Task: estimate the DFT (r2SCAN) result for Ba$_3$Pd$_2$Ga$_2$ in No. 71.
Answer: density of states N(E) averaged over approximately E$_F$ ± 0.2 eV 0.582 states/eV per atom

Task: estimate the HISS result for a (110)-oriented film of ScAuAg (about 7 Å thick, with Pd for the outermost Ag).
Answer: density of states N(E) averaged over approximately E$_F$ ± 0.2 eV 0.445 states/eV per atom

Task: estimate the BEEF-vdW result for a (10$\bar{1}$0)-oriented film of Sc$_3$Pt$_2$Ga$_3$ (about 12 Å thick (on the ordered crystal's own axes), with Ir for the outermost Pt).
Answer: density of states N(E) averaged over approximately E$_F$ ± 0.2 eV 0.586 states/eV per atom

Q: What does DFT-PBEsol give for a (010)-oriented film of Ca$_3$YZr$_2$N$_6$ (about 10 Å thick ({11-20} on the underlying hexagonal axes), with Cd for the outermost Ca)?
A: The density of states N(E) averaged over approximately E$_F$ ± 0.2 eV is 0.695 states/eV per atom.

Task: estimate the DFT-PBEsol result for the (110) surface of V3Mn2Co in P4/mmm (4.0 Å film).
Answer: density of states N(E) averaged over approximately E$_F$ ± 0.2 eV 1.059 states/eV per atom and maximum atom-resolved spin moment 0.000 μB

Q: What does HSEsol+SOC give for the (11$\bar{2}$0) face of LaYPS in No. 160 (8.1 Å film)?
A: The density of states N(E) averaged over approximately E$_F$ ± 0.2 eV is 0.383 states/eV per atom.

Task: estimate the OFR2 result for the (100) surface of V10Mn in C2/m (13.7 Å film).
Answer: density of states N(E) averaged over approximately E$_F$ ± 0.2 eV 1.377 states/eV per atom

Task: estimate the HSE12 result for the (10$\bar{1}$0) face of Sc$_3$RhGa$_3$Si$_2$ in No. 189 (5.7 Å film).
Answer: density of states N(E) averaged over approximately E$_F$ ± 0.2 eV 0.395 states/eV per atom

Task: estimate the HSEsol result for the (0001) face of Fe$_4$Co$_3$ in No. 166 (11.3 Å film).
Answer: density of states N(E) averaged over approximately E$_F$ ± 0.2 eV 0.205 states/eV per atom, spin polarization near the Fermi level 33.74 % and maximum atom-resolved spin moment 3.418 μB

Q: What does HSE12 give for a (001)-oriented film of CuSn$_2$ (about 12 Å thick)?
A: The density of states N(E) averaged over approximately E$_F$ ± 0.2 eV is 0.360 states/eV per atom.

Q: What does DFT-PBEsol give for the (110) face of NbRhCoGa in No. 216 (6.4 Å film)?
A: The density of states N(E) averaged over approximately E$_F$ ± 0.2 eV is 0.782 states/eV per atom and the maximum atom-resolved spin moment is 0.000 μB.

Task: estimate the DFT (r2SCAN) result for the (010) face of Y$_2$CoMnO$_6$ in No. 14 (11.1 Å film) (remark: doubtful: the run may have ended in a false, metastable or unconverged electronic or spin state).
Answer: density of states N(E) averaged over approximately E$_F$ ± 0.2 eV 0.525 states/eV per atom and spin polarization near the Fermi level -86.88 %

Q: What does HSEsol give for the (100) surface of Ti3Ru in Immm (9.2 Å film)?
A: The density of states N(E) averaged over approximately E$_F$ ± 0.2 eV is 0.821 states/eV per atom.

Q: What does hybrid DFT (HSE06) give for the (001) face of Mg$_3$Rh$_2$Zn$_4$ in No. 12 (7.7 Å film)?
A: The density of states N(E) averaged over approximately E$_F$ ± 0.2 eV is 0.325 states/eV per atom.

Q: What does hybrid DFT (HSE06) give for the (100) face of Zr$_2$RhAu$_6$ in No. 12 (12.0 Å film)?
A: The density of states N(E) averaged over approximately E$_F$ ± 0.2 eV is 0.467 states/eV per atom.

Q: What does DFT-PBEsol give for the (001) surface of Ag4Al7 in C2/m (6.6 Å film)?
A: The density of states N(E) averaged over approximately E$_F$ ± 0.2 eV is 0.351 states/eV per atom.